Relaxed structures from a DFT study of the etch step (*O)Si(OH)3 + H2O(g) + NH3(g) → *OH + NH3(g) + Si(OH)4(g) (H2O breaking the last Si-O back bond, with NH3 as the proton's relay; once the site has reacted with 2 H2O) on amorphous SiO2 with 4.1 OH per nm²

They can include metastable forms, forms that only their symmetry keeps from distorting, and reference structures, such as a clean host or a free molecule. Many lattices were held, and may come from another functional. Learned potentials proposed many of the starting structures, and made any amorphous part.

A slab (21 H, 1 N, 63 O and 29 Si atoms), relaxed in r2SCAN+rVV10 with the first 34 atoms held:
114
Lattice="12.0481 0 0 -0.1842 12.0409 0 0 0 27.5" pbc="T T F"
H 6.495 8.504 6
H 1.397 2.37 6.221
H 5.891 4.253 6.189
H 11.44 11.547 6.235
O 0.269 11.591 6.618
O 0.771 2.226 6.933
O 8.161 3.645 7.092
H 10.633 4.226 7.212
Si 6.606 3.958 7.436
Si 6.571 8.685 7.449
Si 0.771 0.764 7.654
O 7.192 10.182 7.743
H 2.94 4.14 7.884
Si 9.444 3.98 8.027
O 5.941 2.668 8.148
O 7.549 7.546 8.092
O 5.076 8.57 8.086
O 2.237 0.405 8.21
O 6.488 5.182 8.481
O 9.145 0.083 8.704
O 11.695 0.874 8.784
O 9.067 5.368 8.81
O 3.884 10.753 8.875
O 9.703 2.679 8.951
Si 7.654 6.183 8.968
Si 7.948 10.878 9
Si 3.326 0.06 9.347
Si 10.2 1.178 9.301
Si 4.285 9.267 9.312
O 8.806 9.659 9.647
O 2.968 8.441 9.835
O 6.863 11.426 10.101
O 5.329 9.28 10.562
O 2.308 11.819 10.685
Si 2.96 4.255 9.356
O 2.974 5.854 9.502
Si 5.354 2.509 9.637
O 4.476 1.152 9.661
O 4.333 3.702 10.024
O 1.737 3.544 10.187
O 7.357 6.45 10.54
O 6.648 2.649 10.579
Si 2.863 7.02 10.586
O 10.262 1.016 10.901
Si 9.28 9.543 11.201
O 1.456 6.781 11.352
O 10.837 9.877 11.412
O 4.181 7.023 11.562
Si 1.286 3.225 11.725
Si 7.158 11.565 11.717
O 11.738 3.017 11.79
O 9.077 3.147 11.845
O 9 8.061 11.751
Si 7.548 2.589 11.923
Si 4.996 8.417 11.918
Si 10.373 2.17 12.04
Si 7.699 7.13 11.966
O 8.415 10.614 12.045
Si 2.055 0.238 12.162
O 7.719 1.012 12.188
O 2.067 1.883 12.279
O 0.368 11.758 12.323
O 6.434 8.015 12.497
O 1.7 4.505 12.66
Si 11.639 10.395 12.716
H 4.732 5.437 12.767
Si 1.227 6.066 12.795
O 5.983 11.167 12.767
O 4.009 9.231 12.89
O 6.799 3.407 13.066
O 7.998 6.081 13.144
O 0.594 9.191 13.128
O 2.798 11.58 13.285
H 3.63 2.351 13.367
O 11.76 6.12 13.366
O 10.37 1.482 13.488
O 4.701 4.986 13.62
O 4.512 2.286 13.754
O 2.08 7.023 13.814
Si 5.458 3.593 13.95
O 10.667 10.853 13.921
Si 3.453 10.273 14
Si 1.319 8.388 14.347
Si 6.124 11.212 14.413
Si 10.674 0.305 14.577
Si 8.278 6.428 14.722
O 9.738 7.151 14.785
Si 11.24 6.588 14.864
O 2.402 9.437 14.93
O 7.253 10.154 14.91
O 4.663 10.762 14.943
O 6.747 0.611 15.024
H 6.093 1.31 15.162
H 3.218 5.259 15.243
H 7.137 8.314 15.178
H 8.094 10.552 15.2
O 0.005 0.641 15.343
H 8.581 0.664 15.416
O 7.144 7.358 15.37
O 0.181 7.812 15.351
H 0.29 1.566 15.459
O 5.886 3.54 15.518
O 8.29 5.013 15.54
O 9.392 0.148 15.561
H 6.721 4.007 15.718
H 11.833 4.579 15.881
H 9.17 4.773 15.869
O 11.184 5.331 15.874
H 1.699 3.783 16.043
O 0.805 3.267 16.059
N 2.991 4.785 16.117
H 3.853 4.319 16.395
H 2.823 5.517 16.802
H 0.693 3.012 16.983

A slab (21 H, 1 N, 63 O and 29 Si atoms), relaxed in r2SCAN+rVV10 with the first 34 atoms held:
114
Lattice="12.0481 0 0 -0.1842 12.0409 0 0 0 27.5" pbc="T T F"
H 6.495 8.504 6
H 1.397 2.37 6.221
H 5.891 4.253 6.189
H 11.44 11.547 6.235
O 0.269 11.591 6.618
O 0.771 2.226 6.933
O 8.161 3.645 7.092
H 10.633 4.226 7.212
Si 6.606 3.958 7.436
Si 6.571 8.685 7.449
Si 0.771 0.764 7.654
O 7.192 10.182 7.743
H 2.94 4.14 7.884
Si 9.444 3.98 8.027
O 5.941 2.668 8.148
O 7.549 7.546 8.092
O 5.076 8.57 8.086
O 2.237 0.405 8.21
O 6.488 5.182 8.481
O 9.145 0.083 8.704
O 11.695 0.874 8.784
O 9.067 5.368 8.81
O 3.884 10.753 8.875
O 9.703 2.679 8.951
Si 7.654 6.183 8.968
Si 7.948 10.878 9
Si 3.326 0.06 9.347
Si 10.2 1.178 9.301
Si 4.285 9.267 9.312
O 8.806 9.659 9.647
O 2.968 8.441 9.835
O 6.863 11.426 10.101
O 5.329 9.28 10.562
O 2.308 11.819 10.685
Si 2.951 4.26 9.356
O 2.957 5.858 9.497
Si 5.349 2.514 9.634
O 4.48 1.149 9.663
O 4.321 3.698 10.018
O 1.726 3.558 10.195
O 7.353 6.463 10.525
O 6.652 2.658 10.566
Si 2.862 7.019 10.588
O 10.245 1.031 10.905
Si 9.281 9.551 11.2
O 1.454 6.785 11.361
O 10.834 9.881 11.423
O 4.167 7.027 11.56
Si 1.28 3.23 11.732
Si 7.153 11.562 11.719
O 11.727 3.03 11.798
O 8.986 8.076 11.767
Si 7.509 2.593 11.934
O 9.044 3.14 11.889
Si 4.994 8.395 11.913
Si 7.701 7.115 11.95
O 8.43 10.633 12.048
Si 10.361 2.178 12.054
Si 2.067 0.248 12.165
O 7.657 1.014 12.206
O 2.073 1.893 12.277
O 0.378 11.762 12.31
O 6.425 7.96 12.511
O 1.7 4.507 12.678
Si 11.635 10.419 12.721
Si 1.234 6.071 12.803
O 6.016 11.096 12.782
O 4.031 9.219 12.908
O 6.682 3.391 13.044
O 8.072 6.01 13.058
O 0.58 9.206 13.136
O 2.823 11.581 13.277
O 11.76 6.127 13.377
O 10.38 1.486 13.497
H 3.684 2.53 13.501
O 2.068 7.034 13.834
O 10.671 10.896 13.935
Si 3.47 10.278 14.001
O 4.414 2.397 14.115
Si 5.647 3.421 14.288
Si 1.314 8.409 14.346
Si 6.195 11.004 14.42
O 5.098 4.933 14.505
Si 10.818 0.365 14.605
Si 8.36 6.205 14.645
H 5.693 5.667 14.74
O 9.716 7.094 14.814
O 7.126 9.72 14.833
H 8.08 9.87 14.822
Si 11.254 6.593 14.875
O 2.405 9.451 14.93
O 4.691 10.737 14.954
O 7.094 0.238 15.097
O 0.265 0.667 15.139
H 6.924 7.856 15.153
H 6.708 1.13 15.259
O 8.536 4.743 15.344
O 7.071 6.908 15.339
H 0.512 1.584 15.358
O 0.167 7.837 15.356
H 8.799 0.349 15.592
O 6.439 2.812 15.589
H 3.44 5.071 15.583
H 7.274 3.289 15.746
H 9.428 4.631 15.722
O 9.75 0.372 15.809
H 11.867 4.569 15.891
O 11.237 5.343 15.898
O 0.796 3.261 16.078
H 1.641 3.85 16.158
N 2.765 5.002 16.347
H 2.331 5.916 16.444
H 0.63 2.947 16.975
H 3.311 4.849 17.19

A slab (21 H, 1 N, 63 O and 29 Si atoms), relaxed in r2SCAN+rVV10 with the first 34 atoms held:
114
Lattice="12.0481 0 0 -0.1842 12.0409 0 0 0 27.5" pbc="T T F"
H 6.495 8.504 6
H 1.397 2.37 6.221
H 5.891 4.253 6.189
H 11.44 11.547 6.235
O 0.269 11.591 6.618
O 0.771 2.226 6.933
O 8.161 3.645 7.092
H 10.633 4.226 7.212
Si 6.606 3.958 7.436
Si 6.571 8.685 7.449
Si 0.771 0.764 7.654
O 7.192 10.182 7.743
H 2.94 4.14 7.884
Si 9.444 3.98 8.027
O 5.941 2.668 8.148
O 7.549 7.546 8.092
O 5.076 8.57 8.086
O 2.237 0.405 8.21
O 6.488 5.182 8.481
O 9.145 0.083 8.704
O 11.695 0.874 8.784
O 9.067 5.368 8.81
O 3.884 10.753 8.875
O 9.703 2.679 8.951
Si 7.654 6.183 8.968
Si 7.948 10.878 9
Si 3.326 0.06 9.347
Si 10.2 1.178 9.301
Si 4.285 9.267 9.312
O 8.806 9.659 9.647
O 2.968 8.441 9.835
O 6.863 11.426 10.101
O 5.329 9.28 10.562
O 2.308 11.819 10.685
Si 2.942 4.264 9.357
O 2.955 5.863 9.5
Si 5.343 2.518 9.633
O 4.482 1.148 9.664
O 4.315 3.701 10.01
O 1.713 3.575 10.196
O 7.35 6.461 10.526
O 6.644 2.662 10.571
Si 2.857 7.022 10.591
O 10.241 1.041 10.906
Si 9.278 9.543 11.199
O 1.45 6.802 11.367
O 10.831 9.872 11.422
O 4.159 7.034 11.57
Si 1.269 3.244 11.737
Si 7.157 11.556 11.716
O 11.706 3.06 11.797
O 8.98 8.071 11.769
Si 7.494 2.586 11.941
O 9.025 3.141 11.907
Si 4.99 8.398 11.914
Si 7.694 7.112 11.953
Si 10.356 2.19 12.055
O 8.431 10.626 12.051
Si 2.055 0.264 12.156
O 7.651 1.007 12.206
O 2.022 1.888 12.25
O 0.386 11.736 12.313
O 6.42 7.961 12.514
O 1.68 4.523 12.679
Si 11.631 10.405 12.721
Si 1.23 6.083 12.807
O 6.022 11.09 12.786
O 4.029 9.241 12.901
O 6.641 3.337 13.065
O 8.064 6.01 13.064
O 0.574 9.192 13.131
O 2.856 11.64 13.277
O 11.757 6.154 13.385
O 10.383 1.484 13.493
O 2.07 7.043 13.842
O 10.671 10.893 13.934
H 4.234 1.67 13.957
Si 3.47 10.302 13.989
O 4.295 2.595 14.206
Si 1.317 8.418 14.348
Si 5.677 3.412 14.361
Si 6.211 10.979 14.422
Si 10.839 0.366 14.597
O 5.189 4.925 14.642
Si 8.376 6.197 14.647
O 9.716 7.111 14.814
O 7.11 9.677 14.837
H 8.067 9.809 14.824
H 5.788 5.643 14.919
Si 11.258 6.615 14.883
O 2.398 9.483 14.914
O 4.691 10.766 14.946
O 7.132 0.198 15.1
O 0.292 0.665 15.112
H 6.916 7.822 15.176
H 6.793 1.11 15.274
O 8.579 4.732 15.329
H 0.525 1.584 15.352
O 7.09 6.881 15.373
O 0.171 7.858 15.367
H 8.841 0.321 15.612
O 6.53 2.751 15.607
H 3.413 4.964 15.571
H 7.373 3.222 15.742
H 9.47 4.643 15.719
O 9.791 0.383 15.822
H 11.854 4.578 15.887
O 11.243 5.369 15.911
O 0.727 3.246 16.078
H 1.589 3.816 16.158
N 2.727 4.942 16.328
H 2.322 5.871 16.384
H 0.528 2.96 16.978
H 3.259 4.805 17.182

A slab (21 H, 1 N, 63 O and 29 Si atoms), relaxed in r2SCAN+rVV10 with the first 34 atoms held:
114
Lattice="12.0481 0 0 -0.1842 12.0409 0 0 0 27.5" pbc="T T F"
H 6.495 8.504 6
H 1.397 2.37 6.221
H 5.891 4.253 6.189
H 11.44 11.547 6.235
O 0.269 11.591 6.618
O 0.771 2.226 6.933
O 8.161 3.645 7.092
H 10.633 4.226 7.212
Si 6.606 3.958 7.436
Si 6.571 8.685 7.449
Si 0.771 0.764 7.654
O 7.192 10.182 7.743
H 2.94 4.14 7.884
Si 9.444 3.98 8.027
O 5.941 2.668 8.148
O 7.549 7.546 8.092
O 5.076 8.57 8.086
O 2.237 0.405 8.21
O 6.488 5.182 8.481
O 9.145 0.083 8.704
O 11.695 0.874 8.784
O 9.067 5.368 8.81
O 3.884 10.753 8.875
O 9.703 2.679 8.951
Si 7.654 6.183 8.968
Si 7.948 10.878 9
Si 3.326 0.06 9.347
Si 10.2 1.178 9.301
Si 4.285 9.267 9.312
O 8.806 9.659 9.647
O 2.968 8.441 9.835
O 6.863 11.426 10.101
O 5.329 9.28 10.562
O 2.308 11.819 10.685
Si 2.956 4.266 9.352
O 2.983 5.864 9.49
Si 5.345 2.512 9.637
O 4.477 1.148 9.657
O 4.319 3.697 10.014
O 1.721 3.578 10.186
O 7.369 6.476 10.531
O 6.626 2.651 10.593
Si 2.879 7.02 10.584
O 10.26 1.014 10.9
Si 9.261 9.541 11.204
O 1.467 6.791 11.344
O 10.814 9.898 11.395
O 4.174 7.038 11.569
Si 1.267 3.25 11.718
Si 7.143 11.577 11.715
O 11.719 3.041 11.772
O 9.06 3.136 11.798
O 9.004 8.067 11.791
Si 7.533 2.596 11.93
Si 5.011 8.397 11.918
Si 10.363 2.182 12.03
Si 7.725 7.094 11.976
Si 2.035 0.265 12.144
O 8.381 10.595 12.063
O 7.709 1.015 12.198
O 2.047 1.904 12.26
O 0.338 11.806 12.3
O 6.444 7.955 12.522
O 1.671 4.52 12.672
Si 11.618 10.441 12.683
Si 1.233 6.086 12.783
O 5.971 11.176 12.768
O 4.058 9.237 12.92
O 6.811 3.416 13.098
O 8.089 5.975 13.058
O 0.612 9.261 13.075
H 3.648 2.284 13.278
O 11.754 6.18 13.337
O 2.764 11.583 13.265
O 10.405 1.466 13.465
O 4.572 2.141 13.514
O 2.044 7.059 13.83
O 10.636 10.874 13.898
Si 5.479 3.378 14.034
O 4.638 4.745 13.999
Si 3.448 10.301 13.976
H 4.944 5.603 14.348
Si 1.292 8.444 14.301
O 9.456 4.141 14.433
Si 6.123 11.129 14.407
Si 8.669 5.557 14.512
Si 10.707 0.333 14.581
H 7.967 9.858 14.641
H 6.02 7.865 14.724
Si 11.338 6.566 14.883
O 2.387 9.471 14.921
O 7.027 9.851 14.86
O 9.742 6.726 14.967
O 4.624 10.824 14.954
O 6.958 0.396 15.092
H 10.159 4.003 15.078
O 0.1 0.724 15.24
H 6.524 1.27 15.245
O 5.562 7.153 15.199
O 0.099 7.938 15.292
H 8.641 0.384 15.522
O 6.007 2.912 15.524
O 7.472 5.409 15.588
H 6.76 6.106 15.57
O 9.592 0.293 15.735
H 6.668 3.534 15.872
O 11.725 5.349 15.9
H 0.602 5.122 16.026
H 5.118 7.617 15.979
H 0.238 0.458 16.152
H 3.536 8.926 16.848
N 4.425 8.577 17.193
H 5.027 9.387 17.304
H 4.273 8.178 18.112

A slab (21 H, 1 N, 63 O and 29 Si atoms), relaxed in r2SCAN+rVV10 with the first 34 atoms held:
114
Lattice="12.0481 0 0 -0.1842 12.0409 0 0 0 27.5" pbc="T T F"
H 6.495 8.504 6
H 1.397 2.37 6.221
H 5.891 4.253 6.189
H 11.44 11.547 6.235
O 0.269 11.591 6.618
O 0.771 2.226 6.933
O 8.161 3.645 7.092
H 10.633 4.226 7.212
Si 6.606 3.958 7.436
Si 6.571 8.685 7.449
Si 0.771 0.764 7.654
O 7.192 10.182 7.743
H 2.94 4.14 7.884
Si 9.444 3.98 8.027
O 5.941 2.668 8.148
O 7.549 7.546 8.092
O 5.076 8.57 8.086
O 2.237 0.405 8.21
O 6.488 5.182 8.481
O 9.145 0.083 8.704
O 11.695 0.874 8.784
O 9.067 5.368 8.81
O 3.884 10.753 8.875
O 9.703 2.679 8.951
Si 7.654 6.183 8.968
Si 7.948 10.878 9
Si 3.326 0.06 9.347
Si 10.2 1.178 9.301
Si 4.285 9.267 9.312
O 8.806 9.659 9.647
O 2.968 8.441 9.835
O 6.863 11.426 10.101
O 5.329 9.28 10.562
O 2.308 11.819 10.685
Si 2.936 4.255 9.348
O 2.932 5.851 9.526
O 4.482 1.151 9.663
Si 5.351 2.524 9.66
O 4.304 3.702 10.001
O 1.702 3.525 10.153
O 7.341 6.473 10.522
Si 2.833 7.032 10.593
O 6.577 2.704 10.704
O 10.252 1.004 10.902
Si 9.284 9.526 11.191
O 1.413 6.838 11.345
O 10.846 9.858 11.371
O 4.127 7.054 11.591
Si 1.244 3.239 11.692
O 8.993 8.056 11.748
Si 7.164 11.531 11.709
O 11.698 3.016 11.78
O 9.048 3.119 11.9
Si 4.995 8.413 11.921
Si 10.352 2.151 12.045
Si 7.511 2.558 12.027
Si 7.692 7.113 11.955
Si 2.033 0.262 12.142
O 8.428 10.592 12.05
O 7.737 0.967 12.168
O 2.021 1.901 12.27
O 0.345 11.776 12.307
O 6.425 7.983 12.517
O 1.625 4.543 12.593
Si 11.65 10.387 12.663
H 4.585 5.501 12.846
Si 1.177 6.098 12.773
O 5.999 11.106 12.759
O 4.024 9.257 12.897
O 5.385 4.987 12.986
O 8.111 6.038 13.06
O 0.644 9.22 13.07
H 3.73 2.255 13.195
O 2.762 11.615 13.292
O 4.68 2.247 13.356
O 6.939 3.133 13.412
O 11.714 6.191 13.352
O 10.413 1.442 13.496
O 2.052 7.028 13.811
Si 5.356 3.653 13.931
O 10.664 10.802 13.88
Si 3.444 10.304 13.982
Si 1.323 8.416 14.314
H 6.607 1.361 14.441
Si 6.128 11.159 14.399
H 8.253 3.988 14.498
Si 10.615 0.234 14.555
O 3.575 4.149 14.585
Si 8.352 6.157 14.661
O 6.837 0.561 14.941
Si 11.292 6.609 14.894
O 9.732 6.986 14.925
O 2.395 9.469 14.919
O 4.632 10.833 14.933
O 7.131 10.031 14.998
H 3.151 3.328 15.104
O 8.543 4.621 15.185
H 3.706 4.846 15.242
H 8.034 10.338 15.181
O 0.147 7.915 15.314
H 7.056 7.853 15.329
H 8.493 0.469 15.376
O 11.959 0.634 15.41
O 7.155 6.897 15.447
H 3.352 1.316 15.545
H 1.748 1.69 15.507
O 5.751 3.719 15.534
O 9.365 0.055 15.556
H 6.685 3.846 15.74
N 2.669 2.032 15.779
O 11.643 5.405 15.921
H 10.965 4.725 15.998
H 0.043 0.104 16.202
H 2.675 2.133 16.789

A slab (21 H, 1 N, 63 O and 29 Si atoms), relaxed in r2SCAN+rVV10 with the first 34 atoms held:
114
Lattice="12.0481 0 0 -0.1842 12.0409 0 0 0 27.5" pbc="T T F"
H 6.495 8.504 6
H 1.397 2.37 6.221
H 5.891 4.253 6.189
H 11.44 11.547 6.235
O 0.269 11.591 6.618
O 0.771 2.226 6.933
O 8.161 3.645 7.092
H 10.633 4.226 7.212
Si 6.606 3.958 7.436
Si 6.571 8.685 7.449
Si 0.771 0.764 7.654
O 7.192 10.182 7.743
H 2.94 4.14 7.884
Si 9.444 3.98 8.027
O 5.941 2.668 8.148
O 7.549 7.546 8.092
O 5.076 8.57 8.086
O 2.237 0.405 8.21
O 6.488 5.182 8.481
O 9.145 0.083 8.704
O 11.695 0.874 8.784
O 9.067 5.368 8.81
O 3.884 10.753 8.875
O 9.703 2.679 8.951
Si 7.654 6.183 8.968
Si 7.948 10.878 9
Si 3.326 0.06 9.347
Si 10.2 1.178 9.301
Si 4.285 9.267 9.312
O 8.806 9.659 9.647
O 2.968 8.441 9.835
O 6.863 11.426 10.101
O 5.329 9.28 10.562
O 2.308 11.819 10.685
Si 2.972 4.26 9.348
O 3.018 5.859 9.495
O 4.478 1.146 9.661
Si 5.367 2.506 9.661
O 4.328 3.69 10.009
O 1.725 3.573 10.17
O 7.35 6.463 10.531
Si 2.88 7.02 10.576
O 6.583 2.627 10.709
O 10.276 1.053 10.905
Si 9.246 9.512 11.199
O 1.434 6.792 11.276
O 10.783 9.937 11.39
O 4.148 7.054 11.601
Si 1.252 3.261 11.697
O 9.037 8.018 11.739
Si 7.143 11.535 11.711
O 11.695 3.09 11.76
O 9.003 3.154 11.925
Si 5.012 8.411 11.928
Si 10.336 2.226 12.028
Si 7.716 7.106 11.964
Si 2.016 0.273 12.126
O 7.855 0.934 12.143
Si 7.479 2.519 12.082
O 8.313 10.49 12.08
O 2.005 1.908 12.268
O 0.323 11.815 12.313
O 6.455 7.998 12.505
O 1.663 4.538 12.643
Si 1.163 6.09 12.704
Si 11.585 10.456 12.681
O 5.912 11.244 12.735
O 4.048 9.258 12.917
O 8.077 6.034 13.092
O 0.55 9.263 13.082
O 11.693 6.167 13.251
O 2.727 11.614 13.286
O 6.738 2.961 13.41
O 10.461 1.535 13.487
O 1.994 7.063 13.75
H 5.201 3.348 13.795
O 10.614 10.911 13.897
Si 3.42 10.299 13.978
O 4.315 3.548 14.224
H 3.721 6.523 14.211
H 6.623 1.604 14.306
H 2.651 2.123 14.313
Si 1.235 8.43 14.295
Si 6.048 11.337 14.381
H 7.528 3.962 14.535
Si 10.538 0.34 14.56
Si 8.261 6.063 14.716
O 4.452 6.214 14.766
O 6.675 0.771 14.88
Si 11.383 6.405 14.86
O 2.346 9.458 14.889
O 4.568 10.916 14.928
O 7.086 10.235 14.972
O 9.81 6.431 15.079
O 7.873 4.58 15.241
H 7.222 8.053 15.187
H 7.965 10.581 15.192
H 8.386 0.656 15.322
H 1.437 1.438 15.307
N 2.382 1.865 15.271
O 0.059 7.85 15.252
Si 4.346 4.713 15.356
O 9.247 0.22 15.515
O 11.836 0.675 15.536
O 7.325 7.134 15.465
H 3.086 1.211 15.611
O -0.012 5.212 15.742
H 2.435 2.752 15.81
H 0.953 5.125 15.775
O 2.852 4.481 16.114
H 6.363 4.583 16.291
H 11.61 0.627 16.47
O 5.421 4.493 16.535
H 2.88 4.791 17.027

A slab (21 H, 1 N, 63 O and 29 Si atoms), relaxed in r2SCAN+rVV10 with the first 34 atoms held:
114
Lattice="12.0481 0 0 -0.1842 12.0409 0 0 0 27.5" pbc="T T F"
H 6.495 8.504 6
H 1.397 2.37 6.221
H 5.891 4.253 6.189
H 11.44 11.547 6.235
O 0.269 11.591 6.618
O 0.771 2.226 6.933
O 8.161 3.645 7.092
H 10.633 4.226 7.212
Si 6.606 3.958 7.436
Si 6.571 8.685 7.449
Si 0.771 0.764 7.654
O 7.192 10.182 7.743
H 2.94 4.14 7.884
Si 9.444 3.98 8.027
O 5.941 2.668 8.148
O 7.549 7.546 8.092
O 5.076 8.57 8.086
O 2.237 0.405 8.21
O 6.488 5.182 8.481
O 9.145 0.083 8.704
O 11.695 0.874 8.784
O 9.067 5.368 8.81
O 3.884 10.753 8.875
O 9.703 2.679 8.951
Si 7.654 6.183 8.968
Si 7.948 10.878 9
Si 3.326 0.06 9.347
Si 10.2 1.178 9.301
Si 4.285 9.267 9.312
O 8.806 9.659 9.647
O 2.968 8.441 9.835
O 6.863 11.426 10.101
O 5.329 9.28 10.562
O 2.308 11.819 10.685
Si 2.954 4.267 9.351
O 3.026 5.865 9.509
O 4.486 1.142 9.66
Si 5.36 2.51 9.658
O 4.307 3.682 10.014
O 1.697 3.598 10.168
O 7.341 6.476 10.525
Si 2.865 7.026 10.589
O 6.569 2.656 10.713
O 10.271 1.047 10.903
Si 9.275 9.526 11.192
O 1.429 6.783 11.295
O 10.814 9.94 11.366
O 4.135 7.065 11.628
Si 1.245 3.261 11.701
O 9.036 8.036 11.739
Si 7.162 11.531 11.707
O 11.695 3.064 11.787
O 9.011 3.158 11.908
Si 7.712 7.13 11.949
Si 5.001 8.438 11.933
Si 10.331 2.205 12.044
Si 2.04 0.291 12.138
O 7.835 0.944 12.124
Si 7.492 2.53 12.064
O 8.356 10.515 12.071
O 2.048 1.927 12.235
O 0.35 11.827 12.313
O 6.442 8.004 12.506
O 1.668 4.537 12.647
Si 1.161 6.093 12.739
Si 11.621 10.457 12.662
O 5.954 11.207 12.747
O 4.035 9.28 12.91
O 0.597 9.264 13.03
O 8.066 6.047 13.072
O 11.682 6.155 13.27
O 2.801 11.663 13.283
O 6.766 2.957 13.412
O 10.38 1.504 13.495
H 4.069 6.068 13.462
H 5.288 2.779 13.772
H 3.658 3.298 13.845
O 1.986 7.076 13.767
O 10.646 10.88 13.881
Si 3.431 10.32 13.997
O 4.254 5.355 14.086
H 3.978 1.675 14.163
N 4.318 2.631 14.248
H 6.754 1.537 14.288
Si 1.24 8.454 14.284
Si 6.1 11.289 14.393
H 7.426 4.065 14.541
Si 10.608 0.306 14.566
Si 8.231 6.13 14.689
O 6.691 0.738 14.89
Si 11.359 6.452 14.869
O 2.335 9.495 14.881
O 4.627 10.863 14.935
O 7.187 10.226 14.977
O 9.771 6.471 15.066
H 4.464 2.891 15.231
O 0.021 7.911 15.214
H 7.455 8.246 15.154
H 8.033 10.646 15.227
O 7.7 4.709 15.257
O 7.308 7.303 15.349
O 11.963 0.588 15.418
H 8.494 0.665 15.366
O 9.311 0.159 15.529
Si 4.231 5.671 15.687
O -0.052 5.298 15.797
H 0.916 5.325 15.919
H 5.597 7.371 15.893
H 11.961 1.345 16.01
O 4.649 7.186 16.045
H 6.105 4.555 16.168
O 2.712 5.385 16.269
O 5.147 4.499 16.364
H 2.679 5.353 17.231

A slab (21 H, 1 N, 63 O and 29 Si atoms), relaxed in r2SCAN+rVV10 with the first 34 atoms held:
114
Lattice="12.0481 0 0 -0.1842 12.0409 0 0 0 27.5" pbc="T T F"
H 6.495 8.504 6
H 1.397 2.37 6.221
H 5.891 4.253 6.189
H 11.44 11.547 6.235
O 0.269 11.591 6.618
O 0.771 2.226 6.933
O 8.161 3.645 7.092
H 10.633 4.226 7.212
Si 6.606 3.958 7.436
Si 6.571 8.685 7.449
Si 0.771 0.764 7.654
O 7.192 10.182 7.743
H 2.94 4.14 7.884
Si 9.444 3.98 8.027
O 5.941 2.668 8.148
O 7.549 7.546 8.092
O 5.076 8.57 8.086
O 2.237 0.405 8.21
O 6.488 5.182 8.481
O 9.145 0.083 8.704
O 11.695 0.874 8.784
O 9.067 5.368 8.81
O 3.884 10.753 8.875
O 9.703 2.679 8.951
Si 7.654 6.183 8.968
Si 7.948 10.878 9
Si 3.326 0.06 9.347
Si 10.2 1.178 9.301
Si 4.285 9.267 9.312
O 8.806 9.659 9.647
O 2.968 8.441 9.835
O 6.863 11.426 10.101
O 5.329 9.28 10.562
O 2.308 11.819 10.685
Si 2.939 4.262 9.348
O 2.987 5.861 9.494
Si 5.342 2.518 9.643
O 4.485 1.144 9.662
O 4.302 3.692 10.008
O 1.699 3.568 10.165
O 7.372 6.474 10.536
Si 2.853 7.021 10.58
O 6.582 2.685 10.664
O 10.239 1.026 10.903
Si 9.293 9.56 11.192
O 1.42 6.796 11.295
O 10.843 9.933 11.361
O 4.146 7.03 11.593
Si 1.265 3.241 11.709
Si 7.151 11.537 11.714
O 11.712 3.021 11.787
O 9.015 8.088 11.766
O 9.034 3.141 11.893
Si 4.987 8.415 11.919
Si 10.351 2.176 12.045
Si 7.51 2.567 11.988
Si 7.716 7.146 11.963
O 8.426 10.616 12.048
Si 2.065 0.281 12.153
O 7.691 0.983 12.182
O 2.068 1.915 12.245
O 0.372 11.815 12.333
O 6.424 7.99 12.508
O 1.647 4.538 12.626
Si 1.157 6.091 12.735
Si 11.65 10.437 12.666
O 5.988 11.096 12.76
O 3.987 9.245 12.866
O 0.615 9.238 13.03
O 8.094 6.09 13.108
O 6.827 3.274 13.273
H 4.172 5.799 13.305
O 11.681 6.169 13.279
O 2.822 11.63 13.288
O 10.36 1.472 13.49
H 5.954 2.943 13.593
O 2 7.054 13.764
O 10.669 10.849 13.888
H 3.989 3.028 14.009
O 4.264 5.134 13.999
Si 3.431 10.273 13.985
Si 1.263 8.431 14.289
Si 6.122 11.159 14.407
H 3.878 1.464 14.487
N 4.47 2.29 14.524
Si 10.611 0.275 14.562
H 7.514 4.179 14.627
H 6.047 1.31 14.738
Si 8.263 6.225 14.726
O 6.696 0.6 14.943
Si 11.38 6.466 14.883
O 2.339 9.478 14.893
O 4.652 10.732 14.932
O 7.268 10.147 14.962
O 9.799 6.559 15.096
O 0.058 7.908 15.239
H 7.463 8.339 15.182
H 8.084 10.615 15.237
H 8.498 0.655 15.331
O 7.763 4.809 15.34
O 11.956 0.584 15.417
O 7.325 7.388 15.363
O 9.296 0.121 15.5
H 4.498 2.626 15.487
Si 4.227 5.645 15.551
H 5.553 7.396 15.63
O 4.592 7.216 15.67
O -0.054 5.286 15.794
H 11.987 1.402 15.92
H 0.919 5.284 15.89
H 6.14 4.708 16.237
O 2.718 5.383 16.172
O 5.182 4.647 16.414
H 2.727 5.355 17.135
